MnSe₂ in R3̄m, no. 166 by r²SCAN+rVV10 → Mn 3d PDOS at E_F (states/eV/Mn atom) 0.14, Se 4p PDOS at E_F (states/eV/Se atom) 0.29
ZrNbSi in P4/nmm, no. 129 by DFT (r2SCAN) → Nb–Nb nearest-neighbor distance 2.70 Å, nearest-neighbour Nb–Si distance 2.73 Å, nearest-neighbour Zr–Si distance 2.81 Å
Rb₃Au₇ in Cmmm, no. 65 by DFT (r2SCAN) → ε″ (interband, 3 eV) 8.1, ε″ (interband, 5 eV) 4.1
BaPtO₃ in P6₃cm, no. 185 by DFT (r2SCAN) → electron eff. mass (ab plane) 4.8 m0, electron m* (∥ c) 1.1 m0
CaNiCoF6 in P42nm by r²SCAN+U → absolute difference between majority- and minority-spin VBM energies 0.82 eV, E_CBM(opposite spin) − E_CBM 0.22 eV
Y3O2F5 in Pnma by DFT (r2SCAN) → number of 4d electrons per yttrium atom in filled states 1.0, mean energy of the filled yttrium 4d states measured from the valence band edge -2.87 eV, number of 2p electrons per oxygen atom in filled states 4.9, mean energy of the filled oxygen 2p states measured from the valence band edge -0.96 eV, number of 2p electrons per fluorine atom in filled states 5.6, mean energy of the filled fluorine 2p states measured from the valence band edge -3.53 eV
LaCu₂Al₄Si in P4/nmm, no. 129 by DFT (r2SCAN) → average net Bader charge per La atom 1.41 e, average net Bader charge per Cu atom -2.43 e, average net Bader charge per Al atom 1.37 e, average net Bader charge per Si atom -2.04 e
AgBiSF2 in Cmcm by r²SCAN shifted to the HSE06 gap with spin–orbit coupling → refractive index at 589 nm for light polarized along a 2.50, refractive index along the b axis at 589 nm 2.49, refractive index n_c at 589 nm 2.22
TiVO₄ in Cmmm, no. 65 by hybrid DFT (HSE06) → computed smallest direct band-gap energy E_g,dir 2.63 eV
Sr₂CaSi₆ in P6/mmm, no. 191 by DFT (r2SCAN) → computed E_g 0.00 eV
SrPbSn₂Br₈ in P2/m, no. 10 by r²SCAN shifted to the HSE06 gap with spin–orbit coupling → refractive index at 589 nm in a direction 45° from the a axis 2.30, refractive index along the b axis at 589 nm 2.30, n at 589 nm along the indicatrix axis 45° from the crystallographic c axis 2.36
ZnCl2 in P42/nmc by r²SCAN+rVV10 → Cl quadrupolar coupling constant C_Q (absolute value) 24.4 MHz, highest Cl NQR frequency 13.4 MHz